## 1T-HfTe₂, Ca dopant on a Hf site (Ca_Hf), 1 in every 9 substituted
r²SCAN+D3(BJ) results
substitution energy: 0.14 eV

## FeNiAu₂ in P4mm, Ag dopant on a Ni site (Ag_Ni), 1 in every 8 substituted
HSE06 results
remark: doubtful: it includes the strain energy of another functional's geometry
substitution energy: 0.46 eV